Calculated properties

With DFT (r2SCAN), we obtain for monoclinic barium carbonate a hull distance of 15 meV/atom, an atomisation energy per atom of 6.07 eV atom⁻¹ and a calculated density of 4.18 g/cm³. In the lab, BaCO3 (witherite, Pnma) shows a density of 4.314 g/cm³ (X-ray cell).

Calculations on UCaS3 in Pnma with hybrid DFT (HSE06) yield a computed Eg^dir of 2.02 eV.